Computed values

Crystal, Space group, System, Method, E_form [eV per atom], observed
Be2BO2(BO3), "Ima2, #46", -, r2SCAN, -2.76, -
KCrCl3, "Cc, #9", -, r2SCAN+U, -1.72, KCrCl3 (phase not stated): formation enthalpy -203.7 kcal/mol
Li3RhSi, Cmcm, -, r2SCAN+rVV10, -0.44, -
Hf2OsIr, "Fm-3m, #225", non-spin-polarized, r2SCAN, -0.82, -